DFT results

Q: What does RPBE give for a Si3≡Si• dangling bond near the HfO2/Si(001) interface (0.7 Å into the Si from interface 2, the lower (001) face of Si against HfO2, total charge 0, reaction: Si• + H2 → Si-H + H) (remark: one path at one site in one model; the same calculation in HSE06 missed its lab check)?
A: The reaction energy from separated reactants to separated products is 1.37 eV.

Task: estimate the LC-ωPBE result for a Ge dangling bond (backed by three Ge) near the interface of GeO2 on Ge(110) (0.8 Å into the Ge from interface 2, total charge 0, reaction: Ge• + H2 → Ge-H + H) (remark: one path at one site in one model; not checked against measurements).
Answer: reaction energy from separated reactants to separated products 1.21 eV

Q: What does r2SCAN give for a Si dangling bond (backed by three Si) near the interface of SiO2 on Si0.75Ge0.25(001) strained to Si (0.8 Å into the Si0.75Ge0.25 from interface 2, total charge 0, reaction: Si• + HCl → Si-Cl + H) (remark: one path at one site in one model; not checked against measurements)?
A: The reaction energy from separated reactants to separated products is 1.15 eV.

Task: estimate the r2SCAN result for a Si₂Ge≡Si• defect at a HfO2/SiO2 dielectric on Si0.75Ge0.25(001) pseudomorphic to Si (0.4 Å into the Si0.75Ge0.25 from interface 1, the upper (001) face of Si0.75Ge0.25 against SiO2, total charge 0, reaction: Si• + HF → Si-F + H) (remark: one path at one site in one model; not checked against measurements).
Answer: reaction energy from separated reactants to separated products 0.21 eV

Task: estimate the HISS result for a Ge dangling bond (backed by two Si and one Ge) near the interface of SiO2 on relaxed Si0.5Ge0.5(001) (0.9 Å into the Si0.5Ge0.5 from interface 1, total charge 0, reaction: Ge• + HF → Ge-F + H) (remark: one path at one site in one model; not checked against measurements).
Answer: reaction energy from separated reactants to separated products 1.02 eV

Task: estimate the r²SCAN+rVV10 result for a •N≡Ga3 center near the Si3N4 interface with polar GaN surfaces (0.9 Å into the GaN from interface 2, the N face, (000-1), of GaN against Si3N4, total charge 0, reaction: N• + H2 → N-H + H) (remark: one path at one site in one model; an end point may not be fully relaxed; not checked against measurements).
Answer: reaction energy from separated reactants to separated products -0.21 eV

Task: estimate the r2SCAN result for a Ga dangling bond (backed by two As and one O) near the interface of Al2O3 on cation-terminated In0.5Ga0.5As(001) (0.5 Å into the In0.5Ga0.5As from interface 2, the lower cation-terminated (001) face of In0.5Ga0.5As against Al2O3, total charge 0, reaction: Ga• + HF → Ga-F + H) (remark: one path at one site in one model; not checked against measurements).
Answer: reaction energy from separated reactants to separated products 0.42 eV

Task: estimate the HSE06 result for Si dangling-bond defect of the Si_2O≡Si type near the interface of Al2O3 on Si(001) (0.6 Å into the Si from interface 1, the upper (001) face of Si against Al2O3, total charge 0, reaction: Si-H + HCl → Si-Cl + H2) (remark: one path at one site in one model; not checked against measurements).
Answer: reaction energy from separated reactants to separated products -0.02 eV

Q: What does r²SCAN+rVV10 give for a Si dangling bond (backed by three Si) near the interface of HfSiO4 on Si(001) (0.6 Å into the Si from interface 1, the upper (001) face of Si against HfSiO4, total charge 0, reaction: Si• + HF → Si-F + H) (remark: one path at one site in one model; not checked against measurements)?
A: The reaction energy from separated reactants to separated products is 0.34 eV.

Task: estimate the LC-ωPBE result for a Ga dangling bond (two As and one O neighbours) near the interface of Al2O3 on Ga-terminated GaAs(001) (0.5 Å into the GaAs from interface 2, the lower cation-terminated (001) face of GaAs against Al2O3, total charge 0, reaction: Ga• + HF → Ga-F + H) (remark: one path at one site in one model; not checked against measurements).
Answer: reaction energy from separated reactants to separated products 0.22 eV

Task: estimate the LC-ωPBE result for Ge dangling-bond defect of the Ge_2O≡Ge type near the interface of Al2O3 on Ge(001) (0.9 Å into the Ge from interface 1, the upper (001) face of Ge against Al2O3, total charge 0, reaction: Ge• + HF → Ge-F + H) (remark: one path at one site in one model; not checked against measurements).
Answer: reaction energy from separated reactants to separated products 0.73 eV

Q: What does HSE06 give for a near-interface N dangling bond with two N-Si back bonds in a nitrided-SiO2/Si(001) stack (1.9 Å into the amorphous SiO2 from interface 2, total charge 0, reaction: N• + H2 → N-H + H) (remark: one path at one site in one model; not checked against measurements)?
A: The reaction energy from separated reactants to separated products is -0.64 eV.

Task: estimate the HISS result for a •N=Si2 center near the Si3N4 interface with polar Al0.25Ga0.75N surfaces (1.8 Å into the amorphous Si3N4 from interface 2, the N face, (000-1), of Al0.25Ga0.75N against Si3N4, total charge 0, reaction: N• + H2 → N-H + H) (remark: one path at one site in one model; the dangling bond's spin starts on another atom; not checked against measurements).
Answer: reaction energy from separated reactants to separated products -0.26 eV

Task: estimate the r2SCAN result for a Ga dangling bond (backed by three N) near the interface of HfO2 on GaN(0001) (0.7 Å into the GaN from interface 1, the Ga face, (0001), of GaN against HfO2, total charge 0, reaction: Ga• + HF → Ga-F + H) (remark: one path at one site in one model; not checked against measurements).
Answer: reaction energy from separated reactants to separated products 0.06 eV